Simulation summary

1. Mg2ZnS3 (P3m1): DFT (LDA) calculated band gap 2.29 eV
2. Cu2InAlO4 (Imm2), -0.5% biaxial strain in the (100) plane: DFT-PBE calculated band gap 0.93 eV
3. SnVGe2 (P-4m2), on the lattice of SnSiGe2: LAK calculated band gap 0.00 eV
4. YAl2N3 (P-3m1): DFT-PBEsol calculated band gap 0.52 eV
5. ZrS2, two-dimensional (2D) nanosheet: DFT-PBEsol calculated band gap 1.12 eV
6. CsGaRe2O6 (P4/mmm): DFT-PBE calculated band gap 0.00 eV
7. zinc-blende SiGe, +2.4% biaxial strain in the (110) plane: GFN1-xTB (tight binding) calculated band gap 0.25 eV [expt.: Si0.5Ge0.5 (alloy, amorphous): optical gap 1.45 eV (film, hydrogenated a-Si,Ge:H, about 50 at.% Ge, glow discharge, Tauc plot)]
8. rock-salt TiN, -0.75% uniaxial strain along [110]: DFT-PBE calculated band gap 0.00 eV [expt.: unstrained TiN (rock-salt (B1), Fm-3m): band gap 0 eV (a metal, no gap)]